Calculations on the mean spectrum of 8 random O atoms in amorphous Ga-Zn-O with Ga:Zn = 1:1 (undefected host, quenched structure no. 3, broadening width 1 eV, energies corrected to reproduce the experimental peak in ZnO) with r²SCAN with a full core hole (remark: not checked against measurements; a learned potential made the glass) yield an absorption cross-section at the only O K-edge peak of 1.07 Mb.

With LAK with a full core hole on r²SCAN geometries, we obtain for an O atom (neighbours Zn at 1.83 Å (which has 3 O), Zn at 1.86 Å (4 O), Zn at 1.91 Å (4 O); 2.89 Å from the defect) at an O vacancy (charge +2; the missing O was bonded to 1 In, 1 Ga and 1 Zn; nearest metals Zn at 2.2 Å, Ga at 3.0 Å, Zn at 3.4 Å, In at 3.4 Å and Zn at 3.4 Å) in amorphous InGaZnO4 with a low mass density of 5.24 g cm⁻³ (1 eV smearing, energy calibration from the experimental ZnO peak position) (remark: not checked against measurements; a learned potential made the glass; the structure isn't a minimum in HSE06; includes a lasting rearrangement of the glass) an O K-edge absorption cross section at the 1st of 3 peaks of 0.72 Mb, an absolute height of the 2nd of 3 peaks in the oxygen K-edge absorption spectrum of 0.84 Mb and an absolute height of the 3rd of 3 oxygen K-edge absorption peaks of 0.49 Mb.

With r²SCAN with a full core hole, we obtain for an O atom (neighbours In at 2.07 Å (which has 6 O), In at 2.09 Å (6 O), In at 2.13 Å (6 O)) in amorphous In-Ga oxide (In:Ga = 2:1) (defect-free, quenched sample 7, 1 eV broadening, energy scale calibrated to ZnO's measured peak) (remark: not checked against measurements; a learned potential made the glass) an O K-edge absorption cross section at the 1st of 2 peaks of 0.87 Mb and an absolute height of the 2nd of 2 peaks in the oxygen K-edge absorption spectrum of 0.51 Mb.